Simulation summary

Crystal  Space group  Theory  Result
BiCO3  R-3m  r2SCAN+rVV10 shifted to the HSE06 gap  RI at 589 nm (polarization ⊥ c) 2.37; index of refraction for c-polarized light (589 nm) 2.81
trigonal RbLuMo₂O₈  P3̄m1  r2SCAN shifted to the HSE06 gap  RI at 589 nm (polarization ⊥ c) 1.82; index of refraction for c-polarized light (589 nm) 1.86
trigonal K₂PbF₆ (potassium hexafluoroplumbate)  P3̄m1  r2SCAN shifted to the HSE06 gap  RI at 589 nm (polarization ⊥ c) 1.54; index of refraction for c-polarized light (589 nm) 1.50
trigonal CoRhIO₆  P3̄1c  r2SCAN shifted to the HSE06 gap  RI at 589 nm (polarization ⊥ c) 2.62; index of refraction for c-polarized light (589 nm) 2.29
orthorhombic La₂NI₂F  Ibam  r2SCAN+rVV10 shifted to the HSE06 gap  refractive index n along [100] at λ = 589 nm 2.26; n (E ∥ b, λ = 589 nm) 2.22; index of refraction for c-polarized light (589 nm) 2.32
Na2Nb3Cl9  C2/m  r2SCAN shifted to the HSE06 gap  n (E ∥ b, λ = 589 nm) 1.98; index of refraction at 589 nm for light polarized 41° from the c-axis 1.98; real part of the refractive index at 589 nm with the electric field 17° off the a axis 2.06
orthorhombic Sr₅Al₂Sb₆  Pnma  r2SCAN+rVV10 shifted to the HSE06 gap  refractive index n along [100] at λ = 589 nm 4.12; n (E ∥ b, λ = 589 nm) 3.84; index of refraction for c-polarized light (589 nm) 4.60
tetragonal Cs₄HTeI  I4mm  r2SCAN+rVV10 shifted to the HSE06 gap  RI at 589 nm (polarization ⊥ c) 1.97; index of refraction for c-polarized light (589 nm) 1.98
tetragonal Ag₆MgS₄  P4₂/nmc  r2SCAN shifted to the HSE06 gap  RI at 589 nm (polarization ⊥ c) 2.84; index of refraction for c-polarized light (589 nm) 2.75
monoclinic C₇H₆F₂  P2₁/c  r2SCAN+rVV10 shifted to the HSE06 gap  n (E ∥ b, λ = 589 nm) 1.58; real part of the refractive index at 589 nm with the electric field 25° off the a axis 1.76; index of refraction at 589 nm for light polarized 38° from the c-axis 1.84
monoclinic Ga₂Te₂Se  Cc  r2SCAN+rVV10 shifted to the HSE06 gap  index of refraction at 589 nm for light polarized 18° from the c-axis 3.25; n (E ∥ b, λ = 589 nm) 3.42; real part of the refractive index at 589 nm with the electric field 48° off the a axis 3.61
triclinic LiTc₂Br₈  P1  r2SCAN+rVV10 shifted to the HSE06 gap  real part of the refractive index at 589 nm with the electric field 31° off the a axis 1.94; index of refraction at 33° to the b-axis for a wavelength of 589 nm 2.56; index of refraction at 589 nm for light polarized 33° from the c-axis 2.83
monoclinic C₂H₅NS  P2₁/c  r2SCAN+rVV10 shifted to the HSE06 gap  refractive index at 589 nm normal to the bc plane 1.65; index of refraction for c-polarized light (589 nm) 1.83; n (E ∥ b, λ = 589 nm) 2.01
monoclinic K₃PmDy₂S₆  C2/m  r2SCAN+rVV10 shifted to the HSE06 gap  n(589 nm, E ⊥ ab) 2.17; n (E ∥ b, λ = 589 nm) 2.31; refractive index n along [100] at λ = 589 nm 2.31
tetragonal Ga₂AlSb₃  I4̄m2  r2SCAN+rVV10 shifted to the HSE06 gap  RI at 589 nm (polarization ⊥ c) 4.54; index of refraction for c-polarized light (589 nm) 4.53
triclinic BaV(PO₄)₂  P1̄  r2SCAN+U shifted to the HSE06 gap  index of refraction at 589 nm for light polarized 46° from the c-axis 1.83; index of refraction at 45° to the b-axis for a wavelength of 589 nm 1.85; real part of the refractive index at 589 nm with the electric field 36° off the a axis 2.01
rhombohedral La₂ZnHfO₆  R3̄  r2SCAN shifted to the HSE06 gap  RI at 589 nm (polarization ⊥ c) 2.10; index of refraction for c-polarized light (589 nm) 2.01
monoclinic Cs₂I₄O₁₁  P2₁/c  r2SCAN shifted to the HSE06 gap  n (E ∥ b, λ = 589 nm) 1.95; index of refraction at 589 nm for light polarized 22° from the c-axis 1.96; real part of the refractive index at 589 nm with the electric field 54° off the a axis 2.00
monoclinic La₂ScTiO₆  P2₁/c  r2SCAN+U shifted to the HSE06 gap  refractive index n along [100] at λ = 589 nm 2.27; n(589 nm, E ⊥ ab) 2.29; n (E ∥ b, λ = 589 nm) 2.32
monoclinic Bi₂InS₄I  C2/m  r2SCAN shifted to the HSE06 gap with spin–orbit coupling  index of refraction at 589 nm for light polarized 25° from the c-axis 3.53; n (E ∥ b, λ = 589 nm) 3.77; real part of the refractive index at 589 nm with the electric field 50° off the a axis 4.01
monoclinic XeNO₃F (xenon fluoride nitrate)  P2₁/c  r2SCAN+rVV10 shifted to the HSE06 gap  index of refraction at 589 nm for light polarized 34° from the c-axis 1.68; n (E ∥ b, λ = 589 nm) 1.74; real part of the refractive index at 589 nm with the electric field 33° off the a axis 2.16
C6H5K2NaO7  P-1  r2SCAN+rVV10 shifted to the HSE06 gap  index of refraction at 589 nm for light polarized 37° from the c-axis 1.53; index of refraction at 28° to the b-axis for a wavelength of 589 nm 1.58; real part of the refractive index at 589 nm with the electric field 11° off the a axis 1.67
Cs2GeCl5F  I4mm  r2SCAN+rVV10 shifted to the HSE06 gap  RI at 589 nm (polarization ⊥ c) 1.74; index of refraction for c-polarized light (589 nm) 1.71
Sr2Al2O5  Ima2  r2SCAN shifted to the HSE06 gap  refractive index n along [100] at λ = 589 nm 1.81; n (E ∥ b, λ = 589 nm) 1.79; index of refraction for c-polarized light (589 nm) 1.78